Calculated properties

| Formula | Space group | Case | Functional | Remark | Result |
|---|---|---|---|---|---|
| ordered Sn0.125Ge0.625Si0.25 | I-4, #82 | aluminum replacing tin, 1/5 substitution | PBEsol | - | substitution energy 0.17 eV |
| SrAu2Ga2Sn | - | (11-20) slab, ca. 9 Å thick | OFR2 | - | work function Φ 3.75 eV |
| Hg8N4I3Cl | P-3m1, #164 | - | r2SCAN | - | conduction-band effective mass 0.23 m₀ |
| SrPdCuGe2 | I-4m2, #119 | tin replacing germanium, 1/10 substitution | HSE06 | - | electronic density of states near the Fermi level (within about 0.4 eV) 0.360 states/eV per atom |
| Ti2AgAl3 | R-3m, #166 | mercury replacing aluminum, 1/12 substitution | LDA | doubtful: it includes the strain energy of another functional's geometry | substitution energy 0.90 eV |
| La3Co2Si2N3(100) slab | I4/mmm, #139 | film thickness 7.5 Å | PBEsol | - | surface formation energy 1.68 J/m^2 |
| HfTiSSe3 | Pm, #6 | 2D slab, 2-layer stack | r2SCAN | - | electron affinity (EA) 5.50 eV |
| Ba2AgSi(11-20) slab | R3m, #160 | film thickness 6.8 Å | LDA | - | electronic density of states near the Fermi level (within about 0.2 eV) 0.495 states/eV per atom |
| InTaO3 | C2/m | - | r2SCAN | doubtful | reciprocal of the direction-averaged inverse hole effective mass 1.683 m₀ |
| PtB(10-10) slab | P-3m1, #164 | film thickness 10.6 Å | r2SCAN | - | surface formation energy 1.64 J/m^2 |
| IrCoZn6 | Pmm2, #25 | - | PBEsol | - | electronic density of states near the Fermi level (within about 0.4 eV) 0.429 states/eV per atom |
| BaIrGe(001) slab | P213, #198 | film thickness 10.1 Å | r2SCAN+D3(BJ)-ATM | - | electronic density of states near the Fermi level (within about 0.2 eV) 0.413 states/eV per atom |
| Sn5Ge3Si4 | Pm | neutral Si-on-Sn antisite (site 5 of 5), 24-atom cell, from the pure elements | MS0 | doubtful: it includes the strain energy of another functional's geometry | formation energy E_f 0.07 eV |
| Ca2ZrO4 | Pbam, #55 | phosphorus replacing oxygen (5-fold site), 1/16 substitution | r2SCAN | - | substitution energy 7.97 eV |
| BaAg2Al2(100) slab | I4/mmm, #139 | film thickness 6.7 Å | LDA | - | theoretical electronic band gap 0.00 eV |
| Fe7Co | Fmmm, #69 | - | PBEsol | doubtful | electronic density of states near the Fermi level (within about 0.2 eV) 1.411 states/eV per atom; spin polarization near E_F 0.70 %; G_Hill 162.8 GPa; VRH-averaged elastic modulus E 394.2 GPa; highest spin moment of any atom 1.240 Bohr magnetons; ν_H 0.210 |